Computed values

Task: estimate the r²SCAN result for NiMn2 (Pnma).
Answer: rms electron velocity at the Fermi level 1.87 10⁵ m/s, unscreened plasma frequency along a 1.76 eV, plasma frequency ωp along b 1.53 eV and plasma frequency along the c axis 1.56 eV

Task: estimate the r²SCAN result for Al3FeLu2 (R-3m).
Answer: rms electron velocity at the Fermi level 4.42 10⁵ m/s, unscreened plasma frequency along a 4.22 eV, plasma frequency ωp along b 4.22 eV and plasma frequency along the c axis 4.57 eV

Task: estimate the r²SCAN result for Ga2Co3 (P4/mmm).
Answer: rms electron velocity at the Fermi level 4.14 10⁵ m/s, unscreened plasma frequency along a 4.92 eV, plasma frequency ωp along b 4.92 eV and plasma frequency along the c axis 2.62 eV

Q: What does r²SCAN give for NiPdAl2 (P4/mmm)?
A: The rms electron velocity at the Fermi level is 8.92 10⁵ m/s, the unscreened plasma frequency along a is 7.45 eV, the plasma frequency ωp along b is 7.45 eV and the plasma frequency along the c axis is 7.15 eV.

Q: What does r²SCAN give for AlGaFe (Pmmm)?
A: The rms electron velocity at the Fermi level is 5.17 10⁵ m/s, the unscreened plasma frequency along a is 1.32 eV, the plasma frequency ωp along b is 2.08 eV and the plasma frequency along the c axis is 2.16 eV.

Task: estimate the r²SCAN result for GaCo2Zr2 (P4/mbm).
Answer: rms electron velocity at the Fermi level 2.56 10⁵ m/s, unscreened plasma frequency along a 2.42 eV, plasma frequency ωp along b 2.42 eV and plasma frequency along the c axis 3.37 eV

Q: What does r²SCAN give for W3Nb2Ta4 (P-3m1)?
A: The rms electron velocity at the Fermi level is 5.71 10⁵ m/s, the unscreened plasma frequency along a is 7.07 eV, the plasma frequency ωp along b is 7.07 eV and the plasma frequency along the c axis is 6.21 eV.

Task: estimate the r²SCAN result for Rh6MnMg5 (Cmmm).
Answer: rms electron velocity at the Fermi level 4.56 10⁵ m/s, unscreened plasma frequency along a 4.26 eV, plasma frequency ωp along b 4.14 eV and plasma frequency along the c axis 4.15 eV

Q: What does r²SCAN give for Ir4LuLa (F-43m)?
A: The rms electron velocity at the Fermi level is 2.60 10⁵ m/s, the unscreened plasma frequency along a is 2.20 eV, the plasma frequency ωp along b is 2.20 eV and the plasma frequency along the c axis is 2.20 eV.

Task: estimate the r²SCAN result for Mo5Nb2Ti5 (C2/m).
Answer: rms electron velocity at the Fermi level 3.06 10⁵ m/s, unscreened plasma frequency along a 4.11 eV, plasma frequency ωp along b 2.90 eV and plasma frequency along the c axis 4.10 eV

Q: What does r²SCAN give for GaRh4Si3 (Pm)?
A: The rms electron velocity at the Fermi level is 3.43 10⁵ m/s, the unscreened plasma frequency along a is 2.11 eV, the plasma frequency ωp along b is 3.46 eV and the plasma frequency along the c axis is 2.51 eV.

Q: What does r²SCAN give for TaRh6In5 (Cmmm)?
A: The rms electron velocity at the Fermi level is 5.27 10⁵ m/s, the unscreened plasma frequency along a is 3.19 eV, the plasma frequency ωp along b is 2.42 eV and the plasma frequency along the c axis is 5.33 eV.

Task: estimate the r²SCAN result for Al3Ca (P6_3/mmc).
Answer: rms electron velocity at the Fermi level 5.48 10⁵ m/s, unscreened plasma frequency along a 4.07 eV, plasma frequency ωp along b 4.07 eV and plasma frequency along the c axis 4.48 eV

Task: estimate the r²SCAN result for Al6Ga2Fe (P-62m).
Answer: rms electron velocity at the Fermi level 7.84 10⁵ m/s, unscreened plasma frequency along a 2.91 eV, plasma frequency ωp along b 2.91 eV and plasma frequency along the c axis 7.32 eV

Q: What does r²SCAN give for Co4Mn3Ge (I4/mmm)?
A: The rms electron velocity at the Fermi level is 2.28 10⁵ m/s, the unscreened plasma frequency along a is 2.74 eV, the plasma frequency ωp along b is 2.74 eV and the plasma frequency along the c axis is 2.95 eV.

Task: estimate the r²SCAN result for LaCu2Al3 (P6/mmm).
Answer: rms electron velocity at the Fermi level 6.83 10⁵ m/s, unscreened plasma frequency along a 4.61 eV, plasma frequency ωp along b 4.61 eV and plasma frequency along the c axis 4.16 eV

Q: What does r²SCAN give for UV2Al20 (Fd-3m)?
A: The rms electron velocity at the Fermi level is 2.67 10⁵ m/s, the unscreened plasma frequency along a is 2.12 eV, the plasma frequency ωp along b is 2.12 eV and the plasma frequency along the c axis is 2.12 eV.

Q: What does r²SCAN give for U2GaAl3 (R-3m)?
A: The rms electron velocity at the Fermi level is 2.16 10⁵ m/s, the unscreened plasma frequency along a is 2.35 eV, the plasma frequency ωp along b is 2.35 eV and the plasma frequency along the c axis is 2.31 eV.

Task: estimate the r²SCAN result for LaIr2Al9 (I41/amd).
Answer: rms electron velocity at the Fermi level 3.14 10⁵ m/s, unscreened plasma frequency along a 1.84 eV, plasma frequency ωp along b 1.84 eV and plasma frequency along the c axis 3.32 eV

Q: What does r²SCAN give for Co3Mn2Si (P-3m1)?
A: The rms electron velocity at the Fermi level is 5.01 10⁵ m/s, the unscreened plasma frequency along a is 3.36 eV, the plasma frequency ωp along b is 3.36 eV and the plasma frequency along the c axis is 3.97 eV.

Q: What does r²SCAN give for Al9Co2 (P2_1/c)?
A: The rms electron velocity at the Fermi level is 4.81 10⁵ m/s, the unscreened plasma frequency along a is 3.84 eV, the plasma frequency ωp along b is 2.41 eV and the plasma frequency along the c axis is 3.02 eV.

Q: What does r²SCAN give for C15 Ir2Y?
A: The rms electron velocity at the Fermi level is 2.93 10⁵ m/s, the unscreened plasma frequency along a is 2.54 eV, the plasma frequency ωp along b is 2.54 eV and the plasma frequency along the c axis is 2.54 eV.

Task: estimate the r²SCAN result for Al7CuSr2 (P4mm).
Answer: rms electron velocity at the Fermi level 6.91 10⁵ m/s, unscreened plasma frequency along a 4.77 eV, plasma frequency ωp along b 4.77 eV and plasma frequency along the c axis 1.91 eV

Task: estimate the r²SCAN result for Al2Co (Fd-3m).
Answer: rms electron velocity at the Fermi level 3.58 10⁵ m/s, unscreened plasma frequency along a 3.56 eV, plasma frequency ωp along b 3.56 eV and plasma frequency along the c axis 3.56 eV

Q: What does r²SCAN give for Al5Co6Mn (Cmmm)?
A: The rms electron velocity at the Fermi level is 3.14 10⁵ m/s, the unscreened plasma frequency along a is 3.88 eV, the plasma frequency ωp along b is 2.75 eV and the plasma frequency along the c axis is 1.72 eV.

Task: estimate the r²SCAN result for SnHfCu2 (P6_3/mmc).
Answer: rms electron velocity at the Fermi level 5.42 10⁵ m/s, unscreened plasma frequency along a 3.02 eV, plasma frequency ωp along b 3.02 eV and plasma frequency along the c axis 2.91 eV

Q: What does r²SCAN give for Ni7Mn (Fm-3m)?
A: The rms electron velocity at the Fermi level is 4.20 10⁵ m/s, the unscreened plasma frequency along a is 6.35 eV, the plasma frequency ωp along b is 6.35 eV and the plasma frequency along the c axis is 6.35 eV.

Task: estimate the r²SCAN result for Cu3Au-type Ir3Hf.
Answer: rms electron velocity at the Fermi level 5.65 10⁵ m/s, unscreened plasma frequency along a 5.94 eV, plasma frequency ωp along b 5.94 eV and plasma frequency along the c axis 5.94 eV

Q: What does r²SCAN give for β-AlNi?
A: The rms electron velocity at the Fermi level is 7.83 10⁵ m/s, the unscreened plasma frequency along a is 7.34 eV, the plasma frequency ωp along b is 7.34 eV and the plasma frequency along the c axis is 7.34 eV.

Task: estimate the r²SCAN result for TaNbAl6 (P4/mmm).
Answer: rms electron velocity at the Fermi level 3.28 10⁵ m/s, unscreened plasma frequency along a 1.64 eV, plasma frequency ωp along b 1.64 eV and plasma frequency along the c axis 1.83 eV

Task: estimate the r²SCAN result for MnP-type IrSi (Pnma).
Answer: rms electron velocity at the Fermi level 4.96 10⁵ m/s, unscreened plasma frequency along a 1.84 eV, plasma frequency ωp along b 5.66 eV and plasma frequency along the c axis 2.95 eV

Q: What does r²SCAN give for D022 Al3Nb?
A: The rms electron velocity at the Fermi level is 3.33 10⁵ m/s, the unscreened plasma frequency along a is 1.54 eV, the plasma frequency ωp along b is 1.54 eV and the plasma frequency along the c axis is 1.76 eV.